Calculated properties

crystal & symmetry & system & functional & remark & result & measured \\
\hline
TiW & Pm-3m & +0.5% biaxial strain in the (001) plane & PBEsol & - & density 12.38 g/cm³; mean distance to the nearest neighbour 2.723 Å; shortest distance from W to its first shell of neighbours 2.723 Å; longest distance from W to its first shell of neighbours 2.723 Å; strain normal to the (001) plane -0.633 % & - \\
Ag & Fm-3m & - & PBE & - & density 10.06 g/cm³; mean distance to the nearest neighbour 2.931 Å; lattice constant a 4.146 Å; mean distance from the Ag site to its 12 nearest neighbours 2.931 Å & density 10.5 g/cm³ (cubic close-packed), a = 4.079 Å (fcc, X-ray diffraction) \\
Nb₂O₅ & Pbam, orthorhombic & - & PBEsol & - & density 3.666 g/cm³; mean distance to the nearest neighbour 1.848 Å; lattice constant a 5.653 Å; lattice constant b 12.02 Å; lattice constant c 3.544 Å; shortest distance from Nb to another atom 1.798 Å & Nb2O5 (phase not stated): density 4.47 g/cm³ (given as specific gravity) \\
HfS₈WZr₂ & C2/m, monoclinic & - & PBE & - & density 5.015 g/cm³; mean distance to the nearest neighbour 2.491 Å; lattice constant a 12.08 Å; lattice constant b 7.384 Å; lattice constant c 7.060 Å; β of the conventional cell 122.6 ° & - \\
GeO₈Si₃ & Imm2, orthorhombic & - & PBE & - & density 4.660 g/cm³; mean distance to the nearest neighbour 1.788 Å; lattice constant a 6.078 Å; lattice constant b 6.082 Å; lattice constant c 10.98 Å & - \\
ScZn2Te3Cl & P-6m2 & - & PBEsol & - & density 6.061 g/cm³; mean distance to the nearest neighbour 2.738 Å; lattice constant a 4.190 Å; lattice constant c 10.71 Å; mean distance from the Cl site to its 3 nearest neighbours 2.419 Å & - \\
In₂NP & P4̄m2, tetragonal & - & PBE & - & density 5.471 g/cm³; mean distance to the nearest neighbour 2.326 Å; lattice constant a 3.896 Å; lattice constant c 5.490 Å; mean distance from the N site to its 4 nearest neighbours 2.263 Å & - \\
TiSi3O8 & C2 & - & PBEsol & - & density 2.088 g/cm³; mean distance to the nearest neighbour 1.637 Å; lattice constant a 7.375 Å; lattice constant b 7.575 Å; lattice constant c 7.406 Å; β of the conventional cell 90.00 ° & - \\
Na₄O₃Pb & Cc, monoclinic & - & r²SCAN & - & density 4.222 g/cm³; mean distance to the nearest neighbour 2.217 Å; lattice constant a 5.846 Å; lattice constant b 16.72 Å; lattice constant c 5.922 Å; β of the conventional cell 109.4 ° & - \\
S₂Se₄Sn₃ & Cm, monoclinic & - & PBE+D3(BJ) & - & density 5.529 g/cm³; mean distance to the nearest neighbour 2.655 Å; lattice constant a 19.64 Å; lattice constant b 3.787 Å; lattice constant c 5.945 Å; β of the conventional cell 90.01 ° & - \\
Nb3AsP2 & Cm & Cm order with 25% unlike pairs & r²SCAN & - & density 6.986 g/cm³; mean distance to the nearest neighbour 2.547 Å; lattice constant a 12.03 Å; lattice constant b 3.374 Å; lattice constant c 10.14 Å; β of the conventional cell 106.2 ° & - \\
AsCu₅ & R32, rhombohedral & - & PBEsol & - & density 8.868 g/cm³; mean distance to the nearest neighbour 2.561 Å; lattice constant a 4.518 Å; lattice constant c 12.48 Å; mean distance from the Cu site to its 12 nearest neighbours 2.588 Å & - \\
Br₃HgK & R3c, rhombohedral & - & PBE & - & density 4.610 g/cm³; mean distance to the nearest neighbour 2.889 Å; lattice constant a 7.878 Å; lattice constant c 19.27 Å; mean distance from the Hg site to its 6 nearest neighbours 2.881 Å & - \\
Fe₂PdPt & P4/mmm, tetragonal & spins alternating (110) planes & PBE & - & density 12.30 g/cm³; mean distance to the nearest neighbour 2.658 Å & - \\
P₆Ta₅ & P6₃/mcm, hexagonal & - & PBEsol & - & density 10.07 g/cm³; mean distance to the nearest neighbour 2.487 Å; lattice constant a 5.980 Å; lattice constant c 11.62 Å; mean distance from the P site to its 6 nearest neighbours 2.600 Å & - \\
Si₂TaTi & P4/mmm, tetragonal & - & r²SCAN & - & density 7.083 g/cm³; mean distance to the nearest neighbour 2.552 Å; lattice constant a 3.618 Å; lattice constant c 5.104 Å; mean distance from the Ti site to its 6 nearest neighbours 2.556 Å & - \\
B₆Ce & Pm3̄m, cubic & - & PBEsol & - & density 4.975 g/cm³; mean distance to the nearest neighbour 1.819 Å; lattice constant a 4.090 Å; mean distance from the Ce site to its 24 nearest neighbours 3.004 Å & density 4.87 g/cm³ (298 K), a = 4.141 Å (cubic hexaboride) \\
diamond-cubic Ge & Fd-3m & - & PBE & - & density 5.029 g/cm³; mean distance to the nearest neighbour 2.498 Å; lattice constant a 5.768 Å; shortest distance from Ge to another atom 2.498 Å & density 5.36 g/cm³ (diamond, 293 K), a = 5.66 Å (diamond) \\
GeO₄Si & P321, trigonal & P321 order with 62% unlike pairs & r²SCAN & - & density 2.742 g/cm³; mean distance to the nearest neighbour 1.645 Å; lattice constant a 5.092 Å; lattice constant c 17.77 Å & - \\
AuFOPb & P4/nmm, tetragonal & - & PBE & - & density 11.21 g/cm³; mean distance to the nearest neighbour 2.591 Å; lattice constant a 3.808 Å; lattice constant c 8.978 Å; mean distance from the Au site to its 4 nearest neighbours 2.672 Å & - \\
GdO₃Sc & P3m1, trigonal & - & PBEsol & - & density 6.678 g/cm³; mean distance to the nearest neighbour 2.159 Å; lattice constant a 3.553 Å; lattice constant c 5.690 Å; mean distance from the Sc site to its 4 nearest neighbours 2.069 Å & GdO3Sc (perovskite, Pnma): density 6.638 g/cm³ (from unit-cell volume) \\
HfO₄V & P4/mmm, tetragonal & - & r²SCAN & - & density 8.322 g/cm³; mean distance to the nearest neighbour 2.099 Å; lattice constant a 3.464 Å; lattice constant c 4.878 Å; mean distance from the V site to its 8 nearest neighbours 2.089 Å & - \\
CoScTe & P4/nmm, tetragonal & - & PBEsol & - & density 6.514 g/cm³; mean distance to the nearest neighbour 2.658 Å & - \\
Ag₂LiO₆ & P321, trigonal & - & PBEsol & - & density 5.689 g/cm³; mean distance to the nearest neighbour 1.927 Å; lattice constant a 5.259 Å; lattice constant c 3.883 Å; mean distance from the O site to its first shell of neighbours 1.957 Å & - \\
CoFeO₆Pb₂ & Fm3̄m, cubic & - & LDA & - & density 9.791 g/cm³; mean distance to the nearest neighbour 2.033 Å; lattice constant a 7.513 Å; mean distance from the Pb site to its 12 nearest neighbours 2.656 Å & - \\
Ca4Sc2Mn2O11 & P4/mmm & - & PBE & not the ground state & density 3.841 g/cm³; mean distance to the nearest neighbour 2.054 Å; lattice constant a 5.533 Å; lattice constant c 7.571 Å; mean distance from the Sc site to its 5 nearest neighbours 1.991 Å & - \\
MoSi2C3 & P3m1 & - & r²SCAN & - & density 4.653 g/cm³; mean distance to the nearest neighbour 1.912 Å; lattice constant a 3.098 Å; lattice constant c 16.16 Å; mean distance from the Mo site to its 4 nearest neighbours 2.046 Å & - \\
Se₅Ta₂ & P2/m, monoclinic & - & PBE & - & density 6.239 g/cm³; mean distance to the nearest neighbour 2.517 Å; lattice constant a 5.166 Å; lattice constant b 5.007 Å; lattice constant c 8.204 Å; β of the conventional cell 108.3 ° & - \\
O₅TaV & P2/m, monoclinic & - & r²SCAN & - & density 4.862 g/cm³; mean distance to the nearest neighbour 1.785 Å; lattice constant b 3.419 Å; β of the conventional cell 91.74 °; mean distance from the V site to its 5 nearest neighbours 1.812 Å & - \\
Ac₂SnZn & Fm3̄m, cubic & +0.5% biaxial strain in the (001) plane & r²SCAN & - & density 8.145 g/cm³; mean distance to the nearest neighbour 3.483 Å; shortest distance from Sn to its first shell of neighbours 3.483 Å; longest distance from Sn to its first shell of neighbours 3.483 Å; strain normal to the (001) plane -0.619 % & - \\
Ga₄Mn & Im3̄m, cubic & -3% uniaxial strain along [110] & PBE & - & density 6.359 g/cm³; mean distance to the nearest neighbour 2.414 Å; shortest distance from Ga to its first shell of neighbours 2.391 Å; longest distance from Ga to its first shell of neighbours 2.448 Å; mean transverse strain 0.736 % & - \\
MgO₄Zn₃ & P3m1, trigonal & - & PBEsol & - & density 5.004 g/cm³; mean distance to the nearest neighbour 1.969 Å; lattice constant a 3.236 Å; lattice constant c 10.41 Å; mean distance from the O site to its 4 nearest neighbours 1.972 Å & - \\